Relaxed structures from a DFT study of the Al vacancy at the Al core of the 90° Shockley partial in AlAs (F-43m)

They can include metastable forms and reference structures, such as a clean host or a free molecule. Learned potentials proposed many of the starting structures, and made any amorphous part.

The defect in the dipole's cell (Al287As288, charge +3), relaxed in r2SCAN:
575
Lattice="19.6482 -19.728 0.0167 22.0094 19.728 -0.0284 0 0 16.0645" pbc="T T T"
As 15.693 -13.57 0.01
As 10.99 -10.295 0.024
Al 20.303 -9.455 0.003
As 27.229 -6.975 0.005
Al 29.542 -6.196 0.024
Al 8.661 -6.112 0.018
As 29.609 -3.731 0.017
As 8.639 -3.621 0.018
Al 3.875 -2.865 0.008
Al 10.976 -2.74 0.049
Al 13.558 0.54 0.001
As 35.495 2.824 0.006
As 7.694 2.919 -0.001
As 14.187 2.925 -0.007
Al 16.53 3.693 0.006
As 16.687 6.145 0.012
As 30.643 6.101 0.037
As 9.867 6.248 0.003
As 23.612 6.172 -0.005
Al 32.987 6.943 0.004
Al 12.155 7.038 0.004
Al 18.999 6.976 0.003
Al 25.95 6.988 0.002
As 19.053 9.434 0.007
As 12.161 9.465 0.009
As 26.005 9.457 -0.001
Al 14.466 10.243 0.035
Al 21.36 10.276 -0.003
Al 28.337 10.281 0.012
As 21.343 12.741 -0.009
As 28.343 12.764 -0.003
Al 16.739 13.494 -0.002
Al 23.654 13.569 -0.012
Al 18.917 16.832 -0.026
As 10.904 -0.249 0.148
Al 30.625 3.62 0.096
As 14.445 12.684 0.078
Al 31.932 -3.011 0.231
As 32.492 -0.604 0.744
As 34.801 -0.615 1.744
As 28.826 -0.466 1.937
As 14.954 -0.389 1.87
As 21.958 -0.412 1.948
Al 17.332 0.422 1.937
Al 24.323 0.43 1.919
As 22.097 19.315 1.95
As 17.018 -16.848 2.006
Al 19.331 -16.018 2.005
As 19.194 -13.561 2.012
As 26.074 -13.503 1.997
Al 14.485 -12.782 2.019
Al 21.501 -12.736 2.009
As 14.477 -10.297 2.014
As 21.457 -10.276 2.01
As 28.334 -10.227 2.009
Al 16.813 -9.463 2.013
Al 30.651 -9.484 2.02
Al 9.825 -9.442 2.034
Al 23.762 -9.446 2.008
As 30.648 -7.058 2.021
As 16.849 -6.987 2.005
As 23.785 -6.987 2.007
As 9.85 -6.946 2.024
Al 19.188 -6.17 2.005
Al 26.091 -6.167 2.008
Al 12.201 -6.143 1.994
As 5.102 -3.655 2.024
As 12.281 -3.668 1.957
As 19.303 -3.702 1.993
As 26.182 -3.707 1.998
Al 35.167 -3.045 2.016
Al 21.647 -2.867 1.991
Al 28.494 -2.925 2.014
Al 7.435 -2.795 2.029
Al 14.656 -2.85 1.982
As 7.217 -0.316 1.991
Al 39.395 0.431 1.952
Al 4.765 0.452 1.983
As 4.267 2.877 1.988
As 17.686 2.861 1.988
As 24.654 2.877 1.983
Al 34.208 3.568 2.018
Al 20.014 3.702 1.99
Al 27.033 3.675 1.997
Al 6.51 3.787 1.961
Al 13.181 3.771 2.032
As 27.122 6.144 2.005
As 34.153 6.063 2.002
As 13.265 6.21 2.022
As 20.148 6.158 2.004
Al 29.474 6.942 2.048
Al 15.576 6.986 2.019
Al 22.466 7 2.003
Al 8.702 7.073 1.974
As 15.609 9.429 2.035
As 29.509 9.43 2.02
As 22.521 9.463 2.004
Al 17.909 10.256 2.014
Al 24.843 10.291 2.004
As 17.885 12.71 2.014
As 24.839 12.762 1.997
Al 20.179 13.553 1.999
Al 27.164 13.596 2.002
As 20.079 16.014 1.983
Al 22.372 16.854 1.976
Al 32.944 -6.289 2.127
As 10.874 3.005 2.062
As 31.761 2.777 2.152
As 32.902 -3.856 2.27
Al 10.673 0.592 2.43
Al 31.068 0.41 2.47
As 38.175 -0.419 3.904
Al 27.666 0.416 3.893
Al 35.779 0.414 3.879
As 20.481 -16.856 4.016
Al 22.771 -16.018 4.018
As 15.692 -13.575 4.023
As 22.644 -13.565 4.022
Al 18.018 -12.746 4.02
Al 24.929 -12.722 4.02
As 10.992 -10.306 4.035
As 17.983 -10.279 4.021
As 24.887 -10.276 4.022
Al 13.323 -9.454 4.028
Al 20.305 -9.457 4.02
Al 27.18 -9.459 4.02
As 13.351 -6.967 4.025
As 20.334 -6.991 4.016
As 27.18 -7.026 4.02
Al 29.499 -6.319 4.027
Al 15.698 -6.157 4.016
Al 22.653 -6.162 4.015
Al 8.693 -6.073 4.032
As 29.488 -3.904 4.007
As 36.311 -3.763 4.044
As 15.799 -3.676 4.008
As 22.762 -3.698 4.006
As 8.731 -3.546 4.03
Al 3.85 -2.866 4.012
Al 11.19 -2.907 4.017
Al 18.175 -2.875 4.007
Al 25.084 -2.871 4.003
As 3.589 -0.404 3.974
As 18.473 -0.418 3.96
As 25.347 -0.413 3.972
Al 1.223 0.427 3.977
Al 20.844 0.423 3.972
Al 14.141 0.452 3.987
As 28.186 2.836 4.029
As 14.324 2.891 4
As 21.153 2.872 3.994
As 35.477 2.853 4.004
As 7.55 3.054 4.018
Al 16.624 3.718 4.007
Al 23.498 3.709 3.993
Al 37.825 3.691 3.981
Al 9.789 3.96 4.009
As 16.713 6.164 4.022
As 23.623 6.171 4.005
As 9.831 6.362 4.008
Al 32.988 6.93 4.018
Al 19.022 6.988 4.013
Al 25.96 6.991 4.01
Al 12.15 7.063 4.013
As 19.059 9.44 4.017
As 12.156 9.489 4.023
As 26.016 9.465 4.01
Al 14.473 10.231 4.047
Al 21.364 10.279 4.012
Al 28.35 10.295 4.02
As 21.341 12.739 4.006
As 28.368 12.787 4.007
Al 16.741 13.509 4.03
Al 23.65 13.566 4
As 23.551 16.029 3.986
Al 18.914 16.854 3.98
As 11.951 -0.553 4.104
Al 8.146 0.69 4.089
Al 30.611 3.613 4.149
As 30.638 6.094 4.08
As 14.463 12.662 4.091
Al 31.702 -3.034 4.27
As 31.173 -0.618 4.804
Al 10.467 0.702 5.483
As 28.853 -0.612 5.774
As 34.832 -0.479 5.918
Al 39.359 0.42 5.926
As 16.993 -16.857 6.022
Al 19.314 -16.029 6.027
As 19.182 -13.57 6.033
Al 14.523 -12.746 6.038
Al 21.491 -12.744 6.034
As 14.497 -10.274 6.037
As 21.448 -10.284 6.032
As 28.33 -10.213 6.041
Al 9.826 -9.453 6.044
Al 16.827 -9.45 6.032
Al 23.753 -9.456 6.034
Al 30.649 -9.471 6.05
As 9.846 -6.957 6.04
As 16.859 -6.977 6.028
As 23.771 -7.001 6.028
Al 19.195 -6.163 6.027
Al 26.078 -6.198 6.032
As 5.053 -3.695 6.019
As 19.31 -3.695 6.022
As 26.144 -3.747 6.022
Al 28.459 -3.032 6.005
Al 21.653 -2.863 6.018
Al 35.147 -2.941 6.034
Al 7.372 -2.846 6.007
As 6.975 -0.394 6
As 15.117 -0.445 6.032
As 21.925 -0.406 6.014
Al 4.627 0.433 6.024
Al 17.469 0.421 6.025
Al 24.278 0.441 5.998
As 4.234 2.873 6.026
As 17.723 2.87 6.019
As 24.629 2.885 6.015
As 10.926 3.044 5.956
Al 20.046 3.708 6.014
Al 26.999 3.695 6.015
Al 34.289 3.68 6.049
Al 6.472 3.787 6.046
Al 13.22 3.794 5.953
As 34.203 6.143 6.024
As 13.28 6.223 6.008
As 20.157 6.164 6.02
As 27.11 6.157 6.026
Al 15.591 7.001 6.026
Al 22.476 6.995 6.016
Al 8.687 7.089 6.024
As 29.503 9.44 6.035
As 22.519 9.456 6.019
Al 17.917 10.251 6.026
Al 24.84 10.277 6.018
As 17.895 12.699 6.026
As 24.822 12.743 6.009
Al 20.18 13.559 6.011
Al 27.143 13.565 6.008
As 20.074 16.022 5.992
Al 22.366 16.858 5.989
As 22.084 19.32 5.95
As 26.063 -13.502 6.052
As 30.648 -7.039 6.055
Al 32.954 -6.283 6.11
Al 12.197 -6.154 6.058
As 12.267 -3.668 6.089
Al 14.669 -2.901 6.052
Al 29.46 6.96 6.064
As 15.613 9.439 6.054
As 32.922 -3.845 6.194
As 31.946 2.829 6.171
Al 32.607 0.453 6.481
As 10.479 -0.378 7.746
As 25.502 -0.408 7.946
Al 27.904 0.421 7.91
Al 35.998 0.392 7.881
As 20.473 -16.859 8.042
As 15.694 -13.573 8.049
As 22.647 -13.563 8.047
Al 18.019 -12.745 8.045
As 17.983 -10.278 8.043
As 24.904 -10.252 8.048
Al 20.304 -9.455 8.041
As 20.336 -6.988 8.037
As 27.227 -6.974 8.045
Al 8.628 -6.161 8.043
Al 15.706 -6.172 8.049
Al 22.656 -6.158 8.037
As 36.304 -3.788 8.023
As 8.56 -3.683 8.03
As 22.773 -3.691 8.028
As 29.609 -3.731 8.049
Al 3.846 -2.875 8.032
Al 10.886 -2.854 7.995
Al 18.184 -2.881 8.043
Al 25.098 -2.857 8.024
As 38.318 -0.431 7.969
Al 1.186 0.419 8.021
Al 8.047 0.436 8.025
Al 20.82 0.425 8.04
Al 14.359 0.652 8.011
As 35.495 2.822 8.04
As 7.64 2.881 8.007
As 21.143 2.872 8.035
As 28.216 2.857 8.002
As 14.302 3.033 8.009
Al 23.488 3.713 8.029
Al 37.826 3.694 8.018
Al 16.652 3.761 8.02
Al 9.84 3.858 7.973
As 16.72 6.195 8.037
As 23.612 6.169 8.032
As 9.844 6.276 8.01
Al 32.987 6.938 8.035
Al 12.152 7.03 8.018
Al 19.033 7.001 8.03
Al 25.949 6.98 8.036
As 25.996 9.446 8.031
As 12.158 9.457 8.028
As 19.061 9.451 8.038
Al 21.367 10.282 8.027
Al 28.327 10.259 8.043
As 21.338 12.743 8.022
As 28.315 12.734 8.024
Al 16.739 13.494 8.029
Al 23.647 13.564 8.017
As 23.546 16.027 8.001
Al 18.917 16.832 8.007
Al 22.763 -16.02 8.056
Al 24.93 -12.702 8.06
As 10.99 -10.301 8.056
Al 13.324 -9.465 8.054
Al 27.202 -9.422 8.053
As 13.361 -6.983 8.059
Al 29.541 -6.196 8.057
As 15.819 -3.695 8.06
As 3.559 -0.416 8.056
As 18.462 -0.423 8.081
Al 30.624 3.618 8.128
As 30.641 6.098 8.069
Al 14.465 10.242 8.063
As 14.443 12.683 8.108
Al 31.933 -3.012 8.262
As 32.496 -0.606 8.775
As 34.804 -0.617 9.776
Al 10.971 0.687 9.815
As 17.013 -16.853 10.046
As 26.09 -13.553 10.048
As 21.457 -10.279 10.048
As 28.34 -10.257 10.049
Al 30.652 -9.496 10.05
As 30.648 -7.068 10.05
As 23.787 -6.987 10.043
Al 19.191 -6.174 10.048
Al 26.094 -6.168 10.048
Al 12.167 -6.1 10.033
As 5.049 -3.693 10.045
As 26.186 -3.708 10.033
As 12.19 -3.587 9.996
Al 35.168 -3.048 10.049
Al 14.594 -2.862 10.024
Al 21.652 -2.868 10.037
Al 28.498 -2.926 10.047
As 28.831 -0.468 9.968
As 21.959 -0.414 10.025
Al 24.325 0.43 9.969
Al 39.39 0.428 9.998
As 4.286 2.866 10.037
As 17.662 2.87 10.05
As 24.651 2.876 10.027
As 10.931 3.07 10.004
Al 6.556 3.725 10.034
Al 20.005 3.7 10.04
Al 27.032 3.673 10.034
As 27.119 6.14 10.041
As 34.151 6.062 10.036
As 20.14 6.156 10.042
As 13.278 6.255 10.038
Al 8.713 7.037 10.037
Al 22.461 6.993 10.039
As 22.511 9.454 10.038
Al 17.914 10.263 10.048
Al 24.833 10.276 10.037
As 17.886 12.715 10.048
As 24.817 12.744 10.028
Al 20.179 13.553 10.033
Al 27.139 13.565 10.031
As 20.077 16.014 10.018
Al 22.37 16.851 10.014
As 22.09 19.311 10.011
Al 19.325 -16.022 10.053
As 19.191 -13.565 10.051
Al 14.484 -12.786 10.058
Al 21.498 -12.738 10.054
As 14.478 -10.302 10.063
Al 9.823 -9.45 10.064
Al 16.813 -9.469 10.054
Al 23.761 -9.445 10.053
As 9.834 -6.957 10.051
As 16.854 -6.994 10.058
As 19.31 -3.706 10.052
Al 7.37 -2.857 10.059
As 7.126 -0.386 10.126
As 14.798 -0.375 10.134
Al 4.711 0.43 10.066
Al 17.288 0.436 10.07
Al 34.207 3.567 10.051
Al 13.227 3.834 10.058
Al 29.472 6.937 10.081
Al 15.593 7.008 10.051
As 15.614 9.445 10.066
As 29.504 9.422 10.053
Al 32.943 -6.295 10.159
As 31.761 2.777 10.185
As 32.903 -3.861 10.301
Al 31.072 0.409 10.501
As 38.167 -0.423 11.944
Al 27.677 0.416 11.927
Al 35.774 0.412 11.913
Al 22.656 -6.164 12.049
As 29.491 -3.91 12.038
As 15.758 -3.66 12.048
As 22.772 -3.704 12.042
As 8.643 -3.623 12.049
Al 18.14 -2.878 12.045
Al 25.091 -2.872 12.037
Al 10.995 -2.766 12.005
As 25.363 -0.417 12.008
As 10.988 -0.26 12.004
Al 1.229 0.424 12.038
Al 20.798 0.421 12.031
As 7.716 2.92 12.033
As 21.126 2.867 12.045
As 35.472 2.851 12.038
Al 23.481 3.702 12.034
Al 37.82 3.687 12.018
As 23.61 6.163 12.043
As 9.869 6.261 12.036
Al 19.001 6.977 12.049
Al 25.949 6.981 12.046
As 26.002 9.452 12.044
Al 21.357 10.272 12.047
As 21.337 12.734 12.041
As 28.339 12.759 12.039
Al 23.646 13.559 12.038
As 23.551 16.022 12.024
Al 18.913 16.851 12.016
As 20.497 -16.858 12.056
Al 22.792 -16.025 12.061
As 15.69 -13.58 12.059
As 22.655 -13.572 12.059
Al 18.015 -12.75 12.056
Al 24.947 -12.742 12.061
As 10.988 -10.301 12.07
As 17.984 -10.286 12.056
As 24.895 -10.292 12.055
Al 20.304 -9.462 12.054
Al 27.19 -9.476 12.059
Al 13.311 -9.43 12.059
As 20.34 -6.999 12.051
As 27.186 -7.04 12.053
As 13.329 -6.93 12.054
Al 29.503 -6.327 12.059
Al 8.66 -6.117 12.062
Al 15.683 -6.141 12.052
As 36.311 -3.765 12.079
Al 3.852 -2.879 12.06
As 3.596 -0.417 12.068
As 18.396 -0.419 12.068
Al 8.343 0.541 12.098
Al 13.556 0.566 12.128
As 28.19 2.836 12.063
As 14.205 2.937 12.079
Al 16.543 3.705 12.058
As 30.638 6.096 12.115
As 16.687 6.155 12.059
Al 32.988 6.934 12.052
Al 12.154 7.059 12.06
As 19.051 9.432 12.052
As 12.156 9.485 12.053
Al 14.474 10.228 12.085
Al 28.335 10.276 12.054
As 14.462 12.659 12.125
Al 16.74 13.507 12.065
Al 30.613 3.615 12.182
Al 9.955 3.834 12.173
Al 31.705 -3.038 12.302
As 31.179 -0.621 12.834
As 28.861 -0.615 13.806
As 16.856 -6.979 14.049
As 19.306 -3.704 14.041
Al 28.463 -3.034 14.036
Al 21.648 -2.87 14.044
As 34.828 -0.481 13.952
As 21.935 -0.415 14.032
Al 24.284 0.44 14.024
Al 39.355 0.419 13.962
As 4.308 2.871 14.044
As 24.63 2.883 14.045
Al 6.579 3.728 14.049
Al 27 3.695 14.047
As 24.828 12.747 14.045
Al 20.181 13.557 14.047
Al 27.152 13.573 14.048
As 20.078 16.021 14.028
Al 22.372 16.856 14.029
As 22.077 19.315 13.993
As 16.995 -16.858 14.054
Al 19.316 -16.03 14.057
As 19.183 -13.572 14.064
As 26.107 -13.548 14.063
Al 14.519 -12.742 14.066
Al 21.493 -12.746 14.062
As 14.493 -10.269 14.058
As 21.451 -10.287 14.062
As 28.346 -10.251 14.069
Al 23.755 -9.458 14.057
Al 30.654 -9.479 14.086
Al 9.825 -9.444 14.08
Al 16.824 -9.449 14.059
As 23.775 -7.004 14.057
As 30.649 -7.045 14.089
As 9.838 -6.948 14.072
Al 32.954 -6.286 14.145
Al 19.193 -6.168 14.052
Al 26.081 -6.2 14.059
Al 12.162 -6.071 14.064
As 26.15 -3.751 14.053
As 5.08 -3.683 14.064
As 12.172 -3.56 14.062
Al 35.145 -2.943 14.067
Al 7.411 -2.847 14.065
Al 14.57 -2.839 14.056
As 7.199 -0.378 14.063
As 14.734 -0.367 14.075
Al 4.766 0.44 14.05
Al 17.203 0.429 14.055
As 10.944 2.737 14.065
As 17.639 2.857 14.061
Al 19.984 3.692 14.052
Al 34.287 3.682 14.081
Al 13.061 3.82 14.071
As 34.201 6.145 14.057
As 13.274 6.243 14.06
As 20.132 6.15 14.056
As 27.11 6.158 14.059
Al 8.736 7.04 14.056
Al 15.579 6.996 14.074
Al 22.456 6.987 14.052
Al 29.46 6.963 14.099
As 15.613 9.437 14.092
As 29.502 9.443 14.069
As 22.513 9.451 14.054
Al 17.914 10.249 14.062
Al 24.836 10.277 14.053
As 17.896 12.697 14.061
As 32.922 -3.848 14.228
As 31.946 2.829 14.204
Al 32.606 0.453 14.514
Al 27.908 0.421 15.939
Al 35.993 0.393 15.912
As 13.353 -6.965 16.045
As 15.794 -3.684 16.033
Al 18.16 -2.881 16.044
As 3.614 -0.404 16.049
As 18.433 -0.426 16.005
As 25.509 -0.411 15.97
As 38.311 -0.433 16
Al 1.22 0.425 16.032
Al 20.795 0.422 16.023
Al 8.378 0.542 16.013
As 21.136 2.868 16.048
As 28.219 2.857 16.032
Al 37.825 3.697 16.046
Al 9.94 3.813 15.972
As 23.567 16.035 16.038
As 20.492 -16.856 16.058
Al 22.786 -16.02 16.057
As 22.657 -13.563 16.065
Al 18.018 -12.742 16.072
Al 24.942 -12.705 16.051
As 17.982 -10.277 16.069
As 24.908 -10.254 16.062
Al 13.321 -9.449 16.067
Al 27.206 -9.423 16.065
As 20.336 -6.99 16.063
Al 15.698 -6.155 16.056
Al 22.655 -6.161 16.063
As 36.304 -3.788 16.056
As 22.774 -3.695 16.053
Al 25.098 -2.859 16.051
Al 23.482 3.713 16.051
